r²SCAN run on Cu2MgGeSe4 (I-42m) finished: enthalpy of formation = -0.6 eV per atom
r2SCAN+rVV10 run on Sc2Se2Te (R-3m) finished: enthalpy of formation = -1.7 eV per atom
r2SCAN+rVV10 run on PdNiCu4 (P4/mmm) finished: enthalpy of formation = 0.0 eV per atom
r²SCAN run on TaMo2 (Cmcm) finished: enthalpy of formation = -0.1 eV per atom